Sr2LiSi in #38, constrained to the Sr2CuSi lattice; PBEsol+SOC; density of states within about 0.2 eV of the Fermi level: 0.706 states/eV per atom; mean Fermi velocity: 2.591 10⁵ m/s
CrB-type NiB; DFT (LDA); density of states within about 0.2 eV of the Fermi level: 0.276 states/eV per atom; mean Fermi velocity: 4.651 10⁵ m/s